[r2SCAN+rVV10] monoclinic Tl3CeY2Te6 [C2/m]: magnetic moment = 0.0 μB/atom
[r2SCAN] orthorhombic MgMnInS4 [Imma]: magnetic moment = 0.6 μB/atom
[r2SCAN+U] SrMn2O6 [P-31m]: magnetic moment = 0.4 μB/atom
[r2SCAN+U+rVV10] rhombohedral MnSn3Br8 [R-3m]: magnetic moment = 0.0 μB/atom
[r2SCAN] Sr2TiRuO6 [P4/mmm]: magnetic moment = 0.2 μB/atom
[r2SCAN+U] In2V2O7 [Fd-3m]: magnetic moment = 0.2 μB/atom
[r2SCAN] cubic Gd3Sc5O12 [Ia-3d]: magnetic moment = 0.0 μB/atom
[r2SCAN+U] orthorhombic Li2VBr4 [Cmmm]: magnetic moment = 0.0 μB/atom
[r2SCAN+U] monoclinic K3MoF8 [C2/c]: magnetic moment = 0.1 μB/atom
[r2SCAN+U] monoclinic BaCo(PO4)2 [C2/m]: magnetic moment = 0.0 μB/atom
[r2SCAN+rVV10] monoclinic Rb2ScPaSe4 [P2/m]: magnetic moment = 0.0 μB/atom
[r2SCAN] monoclinic LiCuPaS3 [P21/m]: magnetic moment = 0.0 μB/atom
[r2SCAN+U] orthorhombic NaBiNiO4 [Imma]: magnetic moment = 0.0 μB/atom
[r2SCAN] cubic Co8RuSe8 [Fm-3m]: magnetic moment = 0.0 μB/atom
[r2SCAN+U] monoclinic ZnFe2(PO4)2 [C2/c]: magnetic moment = 0.0 μB/atom
[r2SCAN+rVV10] monoclinic Tl5PuTe4 [C2/m]: magnetic moment = 0.0 μB/atom